DFT results

Within r2SCAN+D3(BJ)-ATM+SOC, orthorhombic Ba3GaAlSn2 (Imm2) is found to have a density of states within about 0.2 eV of the Fermi level of 0.317 states/eV per atom. monoclinic digallium tetrachloride (Cm) was studied in mTASK (remark: doubtful), where its electron effective mass equals 4.15 electron masses. Within r²SCAN, cubic perovskite strontium metasilicate (under biaxial strain of -1% in the (001) plane) (remark: doubtful) is found to have a hole mass (harmonic mean over directions) of 0.908 m_e. SeO2 (Pmc21) (at 4 GPa) was studied in HSE06+D3, where its calculated band gap equals 5.3 eV.